{"compound": "tetragonal rutile O2Sn", "system": "F-Ga pair (F_O–Ga_Sn), charge +1, spin 1/2, about Cs symmetry, nucleus: Sn with 6 O at 2.01 to 2.20 Å, 2.2 Å from the atom with the most spin", "method": "r2SCAN on HSE06 geometries", "remark": "the isotropic part lacks core polarization", "isotropic ¹¹⁹Sn hyperfine coupling constant A_iso [MHz]": 111, "¹¹⁹Sn dipolar hyperfine coupling T (A∥ = a_iso + 2T) [MHz]": 4.66}